Calculated properties

[rev-vdW-DF2] Ru(tmm)(CO)2 adsorbed on Al/Ru-terminated RuAl(110), tmm: trimethylenemethane: largest C-C bond length inside the adsorbate = 1.48 Å, C-O bond length of the adsorbed species = 1.24 Å